Within rev-vdW-DF2, HCOO(ads) on N(CH₃)₂-precovered Mo(110) with a N(CH₃)₂ areal density of 4.5 × 10^14 cm⁻² (1.12 nm² cell) (remark: the layer rearranges into a higher form than its reference, and a lower one may exist; an adsorbed state may be short-lived) is found to have a shortest O–Mo bond length between adsorbate and surface of 2.10 Å, a shortest C–Mo bond length between adsorbate and surface of 2.29 Å, a maximum O–C bond distance in the adsorbate of 1.42 Å and a C–H bond distance in the adsorbate of 1.10 Å.